{"compound": "SrO2", "space_group": "P3121", "system": "gap: G0W0", "method": "G0W0 from r²SCAN", "calculated smallest direct gap from G₀W₀, neglecting the electron–hole interaction [eV]": 6.65}